Simulation summary

β-Si3N4(0001) with 6.0 F and 6.0 NH per nm², surface F atom (bonded to Zr of the adsorbate; accepting 3 H bonds from N; 0.4 Å above the adsorbate-free surface's top heavy atom) beside reacted Zr(NMe2)4 (split into C6H18FN3Zr (with F from the slab, with no bond to the surface) and C2H6N (on Si)), coverage 0.67 per nm² / r2SCAN on r2SCAN+rVV10 geometries (remark: other products may be lower) / Bader charge of F (ground state): -0.76 e / Bader charge of F (with the core hole, counting its charge): -0.01 e